First-principles data

sulfur impurity at the CSL Σ3 (112)[1-10] symmetric tilt boundary in face-centred cubic copper (0.63 nm² per solute atom) was studied in r²SCAN (remark: this method missed its lab check), where its lowest segregation energy, referenced to a substitutional site in bulk Cu (negative values favour segregation) equals -0.50 eV.